Calculated properties

r2SCAN+SOC gives rhombohedral Pd2 Sn1 Ti2 (R-3m) a DOS within ~0.2 eV of EF of 0.504 states/eV per atom, a maximum local spin moment of 0.832 Bohr magnetons and a maximum absolute site-resolved orbital moment m_orb of 0.002 Bohr magnetons. PBEsol gives hexagonal In1 N1 Ti2(11-20) (P63/mmc) (slab thickness = 6.1 Å) a DOS within ~0.2 eV of EF of 0.640 states/eV per atom. PBEsol+SOC predicts that rhombohedral As1 La2 Te1(11-20) (R-3m) (slab thickness = 11.0 Å) has a DOS within ~0.2 eV of EF of 0.479 states/eV per atom. r2SCAN gives tetragonal Ga2 Pt7 Sn1 (I4/mmm) a DOS within ~0.2 eV of EF of 0.310 states/eV per atom.